First-principles data

Q: What does optB88-vdW//r²SCAN+rVV10 give for the reaction O-[C3H9Si]* + Mo(NMe2)4 → O-Mo(NMe2)3* + [C3H9Si]NMe2 (Mo(NMe2)4 = tetrakis(dimethylamido)molybdenum) at a full inhibitor layer of (dimethylamino)trimethylsilane (bound by SiMe3(NMe2) + H* → SiC3H9* + C2H7N; 2.8 per nm²) on amorphous SiO₂ film surface with an areal OH density of 4.1/nm² (slab cell with a surface area of 1.45 nm²) (remark: not checked against measurements; its electronic state is in doubt; one patch of a glass that a learned potential made; the slab has a lower form)?
A: The reaction energy (from the separated reactants to the adsorbed products) is 1.02 eV.

Q: What does detailed balance with unit sticking on rev-vdW-DF2 give for Si(CH₃)₃(OC(CH₃)(CHC(CH₃)(O))) on Co(0001) (remark: this method missed its lab check on binding energies)?
A: The log10 of the desorption rate constant in s⁻¹ (200 °C) is 0.3, the log10 of the desorption rate constant in s⁻¹ (300 °C) is 3.9 and the log10 of the desorption rate constant in s⁻¹ (400 °C) is 6.4.

Task: estimate the ωB97M-V//r²SCAN+rVV10 result for the reaction Hf* + F* + Ga(NMe2)3(g) → Hf(NMe2)* + GaF(NMe2)2(g) at a top Hf atom (originally bonded to 5 F and 1 O) on a-HfO₂ with 6.7 F/nm² (A = 1.19 nm² per surface cell) (remark: not checked against measurements; one patch of a glass that a learned potential made; the surface is metastable, as it has a lower form).
Answer: reaction energy of the ligand's uptake 0.02 eV

Q: What does r²SCAN+rVV10 give for wurtzite AlN with 16.7% Ca and 16.7% Hf on the cation sublattice ((0001) film, equibiaxial strain 0%, one SQS realization (Al₃₂Ca₈Hf₈N₄₈), single polarization domain) (remark: not checked against measurements)?
A: The elastic constant C11 is 274 GPa, the elastic constant C12 is 132 GPa, the elastic constant C13 is 116 GPa, the elastic constant C33 is 224 GPa and the elastic constant C44 is 83 GPa.

Q: What does RPBE//rev-vdW-DF2 give for the reaction Al(CH3)3* + MoBr4* → Al(CH3)3Br* + MoBr3* on Mo(110) (remark: close to its periodic image, so may depend on the cell's size; only an estimate, as no saddle converged; a reactant or product has no intact minimum)?
A: The activation barrier from the separately adsorbed reactants is 0.46 eV.

Task: estimate the RPBE//rev-vdW-DF2 result for CHC on CO/Ru(0001) at a precoverage of 3.9 CO/nm² (lateral cell area: 1.02 nm²) (remark: the same calculation in rev-vdW-DF2 missed its lab check on clean surfaces).
Answer: formation energy (against CH4(g) and H2(g)) 2.87 eV and change in adsorption energy from the clean surface (positive if weaker) 0.30 eV

Q: What does DFT (r2SCAN) give for Ru on the Al site (Ru_{Al}) in Al₃Sc (Pm-3m, #221)?
A: The Bader charge of Ru is -2.51 e, the magnetic moment of Ru is 0.0 μB, the relaxation volume is -2.6 Å³, the shortest Ru-Al distance is 2.75 Å and the shortest Ru-Sc distance is 2.94 Å.

Q: What does HSE06 ΔSCF on r²SCAN geometries give for an O atom (neighbours Ga at 1.91 Å (which has 4 O), In at 2.14 Å (5 O), In at 2.25 Å (6 O), In at 2.38 Å (5 O); 2.7 Å from the defect) at an O vacancy holding one H (charge +1; as H on metal; the missing O was bonded to 2 In and 1 Ga; nearest metals Ga at 1.8 Å, In at 2.3 Å, In at 2.4 Å, Ga at 3.3 Å and In at 3.4 Å) in low-density a-InGaZnO₄ (ρ = 5.24 g/cm³) (remark: not checked against measurements; a learned potential made the glass; without the cell's charged background, about 0.2 eV higher per unit of positive charge)?
A: The core-level O 1s binding-energy shift (relative to its element's mean in the defect-free film) is 0.17 eV.

Task: estimate the CCSD(T)//ωB97X-D3(BJ) result for the gas-phase ion-pair formation e⁻ + Ir(CO)(CNMe) → Ir(CO)⁺ + CNMe⁻ (as loosely held pieces) + e⁻ (CNMe: methyl isocyanide) (remark: not checked against measurements).
Answer: thermochemical threshold energy at 0 K 11.12 eV

Task: estimate the DFT (r2SCAN) result for substitutional Cr solute on the Zr site at the (0001) deformation fault (I2) in Zr (P6₃/mmc, #194).
Answer: distance from Cr to its nearest atom (on the site nearest the fault plane) 3.146 Å, distance from Cr to its nearest atom (far from the fault) 3.128 Å and relaxation volume (far from the fault) -7.2 Å³

Q: What does HSE06 (relaxed in HSE06) give for vacant O site in amorphous In–Ga oxide (In:Ga = 2:1) (S2 (180-atom structural model)) (remark: a learned potential made the glass; not checked against measurements; the RPA puts such levels lower in energy)?
A: The transition level below conduction band (+2/0, between each charge's most stable site) is -0.37 eV.

Task: estimate the optB88-vdW//r²SCAN+rVV10 result for the reaction N-H* + MoO2(acac)2 → N-MoO2(acac)* + Hacac (MoO2(acac)2 = bis(acetylacetonato)dioxomolybdenum) at a full inhibitor layer of acetylacetone (enol) (bound by Hacac + NH2* → C5H7O2* + NH3; 3.4 per nm²) on a-Si₃N₄ surface bearing 4.3 NH₂ groups and 4.3 NH groups per nm² (slab cell with a surface area of 1.16 nm²) (remark: not checked against measurements; crowded by its periodic images; from a constrained structure, not a true saddle; its edge-sharing tetrahedra may be unusually reactive; one patch of a glass that a learned potential made; the slab has a lower form).
Answer: activation barrier (from the adsorbed state) 4.76 eV

Task: estimate the DFT-PBEsol result for the band of the Si-Si stretch of SiH3 bonded to Si (mixed with the motion of the slab's own bonds; Si-Si stretch of SiH2 bonded to two Si; one mode per cell) at the reacting site after the step Si2H6(g) → Si2H5* + H* (at two bonded surface atoms (bare Si and bare Si)) on otherwise hydrogen-covered silicon (110) face (A_cell = 1.3 nm²) (remark: the product may have lower forms; less sure, as it couples to atoms that were held).
Answer: harmonic wavenumber 372 cm-1

Q: What does rev-vdW-DF2 give for the Si/Ti-terminated (131) surface of C54-structured TiSi₂ containing one N-on-Si point defect at a depth of 2.8 Å (lattice constants ordered a < b < c, nitrogen displaced from the site upon relaxation) (remark: this method missed its lab check on pure metals)?
A: The substitution energy (N taken from gaseous NH3 minus 3/2 H2, Si returned to solid Si) is 2.13 eV and the segregation energy (from the like site 4.6 Å deep, negative if this site is favored) is -0.42 eV.

Task: estimate the r²SCAN+rVV10 on rescaled rev-vdW-DF2 geometries result for substitutional Ta at a site 4.6 Å below the W(100) surface (remark: the same calculation in rev-vdW-DF2 missed its lab check on pure metals).
Answer: substitution energy (Ta taken from solid Ta, W returned to solid W) -0.30 eV

Task: estimate the DFT-PBEsol result for the Si adatom on Ni/Si-terminated fluorite NiSi2(331) (most stable bulk-truncated termination) (remark: the same calculation in r2SCAN missed its lab check on pure metals' adatoms; which defect holds an off-stoichiometry is unsure; this ideal face wouldn't be stable in equilibrium).
Answer: activation energy of diffusion, formation plus migration (along [-110], stoichiometric crystal at 300 °C) 0.89 eV and activation energy of diffusion, formation plus migration (across [-110], stoichiometric crystal at 300 °C) 0.95 eV

Task: estimate the rev-vdW-DF2 result for the reaction Ta(CH3O)3(NH3)* → Ta(CH3OH)(CH3O)2(NH2)* on N-terminated ε-TaN(10-11) (remark: this method puts whole depositions too far uphill).
Answer: reaction energy (each species adsorbed separately) 0.49 eV

Task: estimate the transition-state theory on optB88-vdW//r²SCAN+rVV10 result for the reaction O-H* + MoCp2H2 → O-MoH2(C5H5)* + CpH (MoCp2H2 = bis(cyclopentadienyl)dihydridomolybdenum) on amorphous Al2O3 with 7.2 OH per nm² (1.11 nm² cell, gas at 10 Pa) (remark: r2SCAN+rVV10 missed its lab check on sticking probabilities; one patch of a glass that a learned potential made; the slab has a lower form).
Answer: log10 of the net rate per site in s⁻¹, ignoring competing reactions (150 °C) -4.7, log10 of the net rate per site in s⁻¹, ignoring competing reactions (250 °C) -3.5, log10 of the net rate per site in s⁻¹, ignoring competing reactions (350 °C) -3.1 and log10 of the net rate per site in s⁻¹, ignoring competing reactions (450 °C) -2.7

Q: What does CCSD(T)//ωB97X-D3(BJ) give for the gas-phase dissociative ionization e⁻ + SiH3(iBu) → SiH3⁺ + iBu + 2 e⁻ (remark: not checked against measurements)?
A: The thermochemical threshold energy at 0 K is 11.71 eV.

Q: What does ωB97M-V//ωB97X-D3(BJ) give for gaseous Hf(NMe2)(OEt) (name: (dimethylamido)(ethoxo)hafnium) (remark: not checked against measurements; more diffuse functions might bind the anion more)?
A: The adiabatic electron affinity is 0.01 eV and the anion vertical detachment energy is 0.15 eV.

Task: estimate the RPBE ΔSCF on r²SCAN+rVV10 geometries result for a C atom (in CO; bonded to O, and to 3 Ir of the surface) of reacted Mo(CO)6 (split into C5MoO5 (on Ir and O) and CO (on Ir)) on Ir(111) surface with a 1/4 ML (2×2) oxygen overlayer in fcc hollow sites (surface coverage 0.98 nm⁻²) (remark: not checked against measurements; other products may be lower).
Answer: core-level C 1s binding-energy shift (relative to C bonded to O and Mo in gaseous hexacarbonylmolybdenum, after adding the adsorbate-free surface's work function) -2.15 eV

Q: What does hybrid DFT (HSE06) give for a Ni interstitial (Niᵢ) in ordered Sc₀.₁₂₅Al₀.₈₇₅N (Cm, #8) (alloy with an ordered atomic arrangement) (remark: a lower state may be missing; less sure for a partly filled d or f shell; a charge may not be stable; the host's gap may be too narrow; this method missed its lab check)?
A: The transition level above valence band (-1/-2) is 5.31 eV and the transition level below conduction band (-1/-2) is 0.07 eV.

Task: estimate the r²SCAN+rVV10//rev-vdW-DF2 result for Ti(N(CH3)2)3(NH3)Cp adsorbed on N/Ti-terminated TiN(100) (remark: the same calculation in rev-vdW-DF2 missed its lab check).
Answer: formation energy (against Ti(s), CH4(g), NH3(g) and H2(g)) 8.29 eV

Q: What does r²SCAN-D4/SMD//B3LYP-D4 give for aqueous Si-Ge scission with HF as the etching species (Si(GeH₃)₂(OH)-GeH₃ cluster for SiGe) (associative attack at 1 molar etchant, with 3 more water molecules included explicitly) (remark: this method missed its lab check; the change with temperature is unreliable; ωB97M-V's barriers for Ge and SiGe are far above those from measured etch rates)?
A: The log10 of the Eyring rate per bond in s⁻¹ (80 °C, 1 mol/L of etchant) is 0.5.